Calculated properties

Formula & System & Method & Remark & Result \\
\hline
gas-phase reaction Ni2Cl4 → 2 NiCl2 & - & rev-vdW-DF2//PBE0-D3(BJ) & not checked against measurements; a ground state's spin is unsure & ΔH_diss(298 K) 94.6 kJ mol⁻¹ \\
hexagonal 2H-WSe2 (P63/mmc) with Se sites 1.56% occupied by P (5.0×10²⁰ dopants/cm³) & neutral dopants periodically arranged in the layered bulk, cell fixed to the undoped r2SCAN+rVV10 one, spin-orbit interaction omitted & TASK on r2SCAN+rVV10 geometries & not checked against measurements & Fermi level depth below the valence band maximum (undoped host, rigid-band approximation, same hole concentration) 0.265 eV; Fermi-level DOS of the undoped crystal in the rigid-band approximation (RBA) at the same hole density p 4.3e+21 per eV per cm³ \\